Simulation summary

1. Cs2KInBrCl3 in Pm: LDA (remark: doubtful: it includes the strain energy of another functional's geometry) alloy formation enthalpy from the P2/m parent compounds Cs2KInBr4 and Cs2KInCl4 4.228 meV/atom